Calculated properties

Calculations on MoO2Cl2 adsorbed on the clean In0.5Ga0.5As(110) surface (coverage 0.69 per nm², intact) with r²SCAN+rVV10 (remark: the alloy is an ordered stand-in) yield a deformation energy of the surface of 0.46 eV, a deformation energy of the adsorbate of 1.38 eV, an interaction energy of the deformed adsorbate and surface of -3.38 eV, a nonlocal dispersion term of the adsorption energy of -0.41 eV, a zero-point energy change on adsorption of 0.01 eV and a highest harmonic wavenumber of the adsorbate of 1007 cm-1. With r²SCAN+rVV10, we obtain for NH3 adsorbed on zinc-blende ZnS(110), with one H2S for each top Zn, a third of them split into SH and H (coverage 0.82 per nm², intact) (remark: the surface is metastable, as it has a lower form; at best metastable, as a reacted form is lower in r2SCAN+rVV10) a deformation energy of the surface of 0.14 eV, a deformation energy of the adsorbate of 0.00 eV, an interaction energy of the deformed adsorbate and surface of -0.62 eV, a nonlocal dispersion term of the adsorption energy of -0.10 eV, a zero-point energy change on adsorption of 0.08 eV and a highest harmonic wavenumber of the adsorbate of 3588 cm-1.